Simulation summary

Crystal	Space group	Case	Method	Remark	Result
AgHoTe2(100) surface	#113	slab thickness = 3.5 Å	DFT-r2SCAN	-	electron affinity χ 5.21 eV
SnSiGe2	#26	neutral V(Ge) defect (site 1 of 2), simulation box of 32 atoms	DFT-PBEsol	doubtful	total spin magnetic moment of the cell 0.227 μ_B; largest local spin magnetic moment μ_spin 0.038 μ_B
NiPdGeSi	#31	-	DFT-r2SCAN	-	mean atomic volume 14.1 Å³/atom
Pt5SSe8Te	#156	neutral S(Pt) defect (site 1 of 5), simulation box of 45 atoms	optB88-vdW	-	electronic DOS in a window of about ±0.4 eV centered on the Fermi energy 0.257 states/eV per atom
TaFeMg2O6	#146	-	DD-r2SCANH	not the ground state	theoretical largest spacing between adjacent energy levels near the Fermi level 4.308 eV; theoretical gap between the highest occupied and lowest unoccupied levels 4.308 eV; largest local spin magnetic moment μ_spin 4.148 μ_B
LaLiO2	#129	-	DFT-r2SCAN	doubtful	harmonic average of the effective mass of holes over crystal directions 1.842 mₑ
Hg2MgTe3(010) surface	#9	slab thickness = 20.6 Å	PBEsol+D3(BJ)	-	electron affinity χ 4.28 eV
KInW2O8	P-3m1	-	DFT-HSE06	-	theoretical largest spacing between adjacent energy levels near the Fermi level 6.282 eV; theoretical gap between the highest occupied and lowest unoccupied levels 6.282 eV